DFT results

F overlayer of adatoms on Al-terminated Ni₂Al₃(10-11), simulation cell of 1.21 nm² in the surface plane by rev-vdW-DF2 (remark: the surface itself rearranges) → work function Φ at 6.6 nm⁻² 4.69 eV, adsorbate Bader charge, averaged over the adlayer, at 6.6 adsorbates/nm² -0.94 e, work function Φ at 8.3 nm⁻² 5.25 eV, adsorbate Bader charge, averaged over the adlayer, at 8.3 adsorbates/nm² -0.93 e, work function Φ at 10.8 nm⁻² 5.14 eV, adsorbate Bader charge, averaged over the adlayer, at 10.8 adsorbates/nm² -0.93 e